DFT results

At the r2SCAN on r2SCAN+rVV10 geometries level, a freestanding (001)-oriented antipolar Pbca Hf0.5Zr0.5O2 thin film with a thickness of 6 cation layers (indexed on a 10.0 × 5.2 × 5.1 Å cell, Hf and Zr in alternate planes, bare, doped with 2 N for O and 1 O vacancy per 53 Å² cell, dopants in the middle layers) (remark: not checked against measurements; the doped film is only metastable; includes a lasting rearrangement of the host; includes a rearrangement of a face) shows an energy to dissolve nitrogen, consuming NH3 and producing H2O of 2.983 eV per N and an abs. change in face-to-face E_vac offset (doped vs. undoped) of 0.48 eV.

According to r2SCAN+rVV10, a substrate-free HfO2 film 6 cation layers thick, cut parallel to the (001) plane of the monoclinic P21/c crystal (2×1 cell, bare, doped with 1 N for O and 1 F for O per 53 Å² cell, dopants in the middle layers) (remark: not checked against measurements) has a N substitution energy, HF and NH3 consumed and H2O produced of 1.985 eV per N and an abs. change in face-to-face E_vac offset (doped vs. undoped) of 0.46 eV.

According to PBEsol on r2SCAN+rVV10 geometries, a free-standing TiO2(110) thin film (rutile, P42/mnm, 6 cation layers) (2×1 cell, bare, doped with 1 N for O and 1 F for O per 38 Å² cell, dopants in the second cation layer) (remark: not checked against measurements) has a N substitution energy, HF and NH3 consumed and H2O produced of 1.509 eV per N and a vacuum-level offset of the doped film minus that of the undoped film (dopant-side face relative to the opposite face) of 0.00 eV.